Simulation summary

interstitial O atom in the vicinity of the a-Al2O3/a-In3GaZn2O8 interface (2.8 Å inside amorphous In3GaZn2O8 from interface 1, coordinated by 1 In, 1 O and 1 Zn in the +2 charge state and by 1 Al, 2 In and 1 Zn in the -2 state) was studied in HSE (remark: one site in one model; a metastable level; the glass itself may hold the carrier; its depth differs with its charge; this method missed its lab check), where its (-1/-2) charge transition level above the VBM of amorphous In3GaZn2O8 equals 0.74 eV, its (-1/-2) charge transition level below the CBM of amorphous In3GaZn2O8 equals 1.53 eV, its (-1/-2) charge transition level above the VBM of amorphous Al2O3 equals 0.58 eV and its (-1/-2) charge transition level below the CBM of amorphous Al2O3 equals 4.86 eV. the formation of Ru(CH2CHCH2)2(C2H5)I from Ru(CH2CHCH2)2 and CH3CH2I by gas-phase oxidative addition was studied in PW6B95-D3(BJ)//ωB97X-D3(BJ) (remark: the same calculation in ωB97M-V missed its lab check on activation energies; part of the path wasn't followed, so the barrier may be higher; backside and radical paths weren't searched), where its enthalpy of activation at 298 K (singlet pathway, from separated reactants) equals -44.4 kJ mol⁻¹. Within PBEsol ΔSCF on r²SCAN+rVV10 geometries, a surface O atom (bonded to 2 Hf, and to C of the adsorbate; 1.0 Å below the adsorbate-free surface's top heavy atom) beside intact adsorbed hexafluoroacetylacetone (enol) on hydroxylated monoclinic HfO2(-111), with 2.3 terminal OH, 2.3 bridging OH and 2.3 H2O per nm² (coverage 0.76 per nm²) (remark: its lab check passed, but had no case like this; at best metastable, as a reacted form is lower; a bond of the surface opens) is found to have an O 1s binding energy (referenced to the vacuum level of the adsorbate-free surface, calibrated to one measured line) of 536.32 eV and an O 1s relative binding energy (substrate line set to zero) of 1.43 eV. C on Ga's site with added H near the interface of Al2O3 on GaN(0001) (3.3 Å inside GaN from interface 1, Al2O3/GaN on the (0001) Ga face) was studied in HISS (remark: one site in one model; shallow levels aren't counted; the passivant doesn't stay bonded at the defect; includes a wider rearrangement of the stack), where its energetically favoured charge state with E_F at the top of the GaN valence band equals 4 e and its favored charge state under n-type-limit conditions, E_F = E_C of GaN equals 0.00 e.